Simulation summary

We ran r²SCAN on Sc impurity at the Sigma 11 (113) symmetric tilt boundary about [1-10] in fcc Ir (one solute per 0.86 nm² of boundary area) (remark: not checked against measurements) and found that its free-surface segregation energy from a substitutional site in bulk Ir (negative if bound) (solute left where the cleavage finds it) is -0.81 eV.